Calculated properties

trigonal Sr6Rh2Ag intermetallic (space group P-31m), (11-20) slab, 14.7 Å film / DFT (r2SCAN) / work function Φ 2.37 eV
tetragonal Sc2ZrGa2 intermetallic (space group P4/mbm), (101) slab, 12.3 Å film / DFT (LDA) / work function Φ 3.62 eV
MnRuSe2 (space group P-4m2), sheet, 4 layers / rVV10 / work function Φ 4.37 eV
ScPd2Sn (space group P63/mmc), (10-10) surface, 3.9 Å film / hybrid DFT (HSE06) / work function Φ 3.80 eV
tetragonal titanium niobium carbide (TiNb4C4) (space group I4/m), (001) slab, 8.9 Å film / HSE12s / work function Φ 3.71 eV
tetragonal hafnium silicide (Hf3Si2) (space group P4/mbm), (101) slab, 9.6 Å film / rev-vdW-DF2 / work function Φ 3.92 eV
tetragonal copper manganese selenide (Cu4MnSe4) (space group I-42m), (001) slab, 11.1 Å film / DFT (r2SCAN) / work function Φ 4.56 eV
hexagonal manganese germanide (MnGe) (space group P6/mmm), (10-10) slab, 7.2 Å film / hybrid DFT (HSE06) / work function Φ 4.39 eV
hexagonal InSn intermetallic (space group P-6m2), (11-20) slab, 19.4 Å film / hybrid DFT (HSE06) (remark: doubtful: the cells may differ in a second way, such as a distortion that only some of them made, so their differences needn't come from the stated change) / work function Φ 3.97 eV
monoclinic barium lanthanum antimonide (BaLa5Sb6) (space group C2/m), (010) slab, 13.9 Å film / BLYP / work function Φ 3.29 eV
tetragonal Rh4PtGa5 intermetallic (space group P4/mmm), (110) slab, 6.2 Å film / DFT (r2SCAN) / work function Φ 4.78 eV
rhombohedral ScHCl (space group R-3m), freestanding sheet, 2 layers / HSE06+D3(BJ) (remark: doubtful) / work function Φ 3.42 eV
Pd2InSb (space group P21/c), (001) surface, 15.4 Å film / hybrid DFT (HSE06) / work function Φ 4.39 eV
TiCuSn4 (space group P4/mcc), (101) surface, 4.2 Å film / hybrid DFT (HSE06) / work function Φ 4.13 eV
tetragonal ordered InP0.25As0.5Sb0.25 (space group I-42m), (100) slab, 15.4 Å film / MS-B86bl (remark: doubtful) / work function Φ 4.38 eV
tetragonal Ca4Mg intermetallic (space group P-421c), (001) slab, 11.5 Å film / DFT (LDA) (remark: doubtful: the k-mesh, or the interpolation on it, may be too coarse) / work function Φ 2.92 eV
orthorhombic WRh3 intermetallic (space group Pmmn), (001) slab, 4.7 Å film / HSEsol / work function Φ 5.17 eV
TaRh2Zn (space group I4/mmm), (100) surface, 8.1 Å film / HISS+SOC / work function Φ 4.48 eV
LaNiGa (space group P63/mmc), (11-20) surface, 8.5 Å film / DFT (r2SCAN) / work function Φ 3.58 eV
tetragonal gadolinium ruthenium silicide (GdRuSi) (space group P4/nmm), (100) slab, 6.3 Å film / DFT (PBEsol) / work function Φ 3.73 eV
Pt, (311) slab, 3.5 Å film / BEEF-vdW / work function Φ 5.66 eV; vs experimental value: Pt (fcc, Fm-3m): work function 5.65 eV (298 K)
GaAlAs2 (space group P-3m1), (11-20) surface, 7.5 Å film / DFT (r2SCAN) / work function Φ 5.62 eV
orthorhombic NiBi intermetallic (space group Cmcm), (100) slab, 7.4 Å film / DFT (LDA) / work function Φ 4.47 eV
tetragonal Ca5Mg4Y intermetallic (space group P4/mmm), (101) slab, 15.2 Å film / vdW-DF3-opt1 / work function Φ 3.16 eV